Calculated properties

Crystal; Case; Functional; Remark; Result
(101) face of alpha-cristobalite SiO₂ carrying 4.9 hydroxyls per square nanometre as single silanols; "N atom (in C2H7AlN; bonded to 2 H and Al; accepting an H bond from O) of the adsorbed product of the step O-AlEt2* + NH3 → O-AlEt(NH2)* + C2H6 (earlier: AlEt3 monomer binds at O-H and loses Et as C2H6), adsorption density 0.61 nm⁻²"; PBEsol ΔSCF on r2SCAN+rVV10 geometries; "its lab check passed, but had no case like this; the product may have lower forms"; N 1s BE (vs. E_vac of the adsorbate-free surface, one-point calibration to experiment) 403.93 eV
a-Si₃N₄ surface at coverages of 4.3 nm⁻² for NH₂ and 4.3 nm⁻² for NH; "surface N atom (bonded to N and 2 Si; 3.0 Å below the adsorbate-free surface's top heavy atom) beside reacted F2 (split into 2 × F (on Si)), adsorption density 0.86 nm⁻²"; HSE06 ΔSCF on r2SCAN+rVV10 geometries; "its lab check passed, but had no case like this; one small patch, and a learned potential made the glass; the surface is metastable, as it has a lower form; other products may be lower"; "N 1s BE (vs. E_vac of the adsorbate-free surface, one-point calibration to experiment) 401.99 eV; N 1s core-level shift with respect to the substrate line 0.92 eV"